Simulation summary

## wurtzite AlN [P63mc], Ni on Al's site, charge 0, spin 3/2, about C3v symmetry, nucleus: Ni with 4 N at 1.93 to 1.95 Å, part of the defect and with the most spin
HSE results
remark: transition-metal guests' couplings missed their lab check; much of the isotropic part may be the PAW potential's error; the orbital term is left out, and may be large
principal ⁶¹Ni hyperfine value (smallest in size): 57.0 MHz
principal ⁶¹Ni hyperfine value (middle in size): 57.0 MHz
principal ⁶¹Ni hyperfine value (largest in size): 64.4 MHz
core-polarization part of the isotropic ⁶¹Ni hyperfine coupling: 60.0 MHz